Calculated properties

methylated amorphous SiO2 with 2.8 Si-CH3/nm² and 1.4 OH/nm² (model of SiOCH), HfI4 adsorbed, supercell area of 1.45 nm²; transition-state theory on rev-vdW-DF2//r2SCAN+rVV10 (remark: not checked against measurements; one patch of a glass that a learned potential made; the slab may have a lower form); Arrhenius activation energy of molecular desorption (250 °C) 0.64 eV; log10 of the rate constant of molecular desorption in s⁻¹ (150 °C) 10.2; log10 of the rate constant of molecular desorption in s⁻¹ (250 °C) 11.7; log10 of the rate constant of molecular desorption in s⁻¹ (350 °C) 12.7